First-principles data

BeCdSi2As4 (I-4) | PET-OMAD-S (machine-learned potential) (remark: without LO-TO splitting) | highest phonon wavenumber at q = 0 (without LO–TO splitting): 489 cm^-1
ZnMg₂O₃ (P6̄m2, hexagonal) | PBEsol (remark: without LO-TO splitting) | highest phonon wavenumber at q = 0 (without LO–TO splitting): 583 cm^-1
ordered In₀.₇₅Al₀.₂₅As₀.₅Sb₀.₅ (Cmm2, orthorhombic), +0.5% uniaxial strain along [010] | PBEsol (remark: without LO-TO splitting) | highest phonon wavenumber at q = 0 (without LO–TO splitting): 307 cm^-1
SnBa₂Te₃ (P3̄m1, trigonal) | r²SCAN (remark: without LO-TO splitting) | highest phonon wavenumber at q = 0 (without LO–TO splitting): 127 cm^-1
rock-salt TiC (Fm-3m), +0.75% uniaxial strain along [001] | GFN1-xTB (tight binding) (remark: without LO-TO splitting) | highest phonon wavenumber at q = 0 (without LO–TO splitting): 386 cm^-1
Ga₅In₂As₇ (R3m, rhombohedral) | r²SCAN (remark: without LO-TO splitting) | highest phonon wavenumber at q = 0 (without LO–TO splitting): 275 cm^-1
SnPb₂MgSe₄ (C2/m, monoclinic), at 3 GPa | optB88-vdW (remark: without LO-TO splitting) | highest phonon wavenumber at q = 0 (without LO–TO splitting): 219 cm^-1
ScBa₂AsO₆ (Fm3̄m, cubic) | SOGGA (remark: without LO-TO splitting) | highest phonon wavenumber at q = 0 (without LO–TO splitting): 726 cm^-1